Computed values

1. ordered W₀.₅Mo₀.₅N (space group P3m1), -2% equibiaxial strain in (0001): GGA-PBE cell length a 5.618 Å, lattice parameter c 5.791 Å, calculated density 12.92 g/cc, mean distance to the closest neighbouring atom 2.148 Å, shortest N nearest-neighbour distance 2.134 Å, longest N bond length in the first coordination shell 2.218 Å
2. ordered Sn₀.₂₅Si₀.₇₅O₂ (space group Fmm2), under 1 GPa pressure: GGA-PBE cell length a 5.465 Å, b lattice parameter 13.07 Å, lattice parameter c 13.65 Å, calculated density 2.255 g/cc, mean distance to the closest neighbouring atom 1.646 Å, shortest O nearest-neighbour distance 1.608 Å
3. GeSi2 (space group P3m1), +2% uniaxial strain along [0001]: GGA-PBEsol cell length a 3.880 Å, lattice parameter c 9.718 Å, calculated density 3.377 g/cc, mean distance to the closest neighbouring atom 2.385 Å, shortest Ge nearest-neighbour distance 2.393 Å, longest Ge bond length in the first coordination shell 2.433 Å
4. ordered In₀.₇₅Al₀.₂₅P₀.₅Sb₀.₅ (space group R3m), -1% axial strain in the [11-20] direction: GGA-PBEsol cell length a 4.307 Å, lattice parameter c 42.68 Å, calculated density 4.955 g/cc, mean distance to the closest neighbouring atom 2.605 Å, shortest Sb nearest-neighbour distance 2.668 Å, longest Sb bond length in the first coordination shell 2.783 Å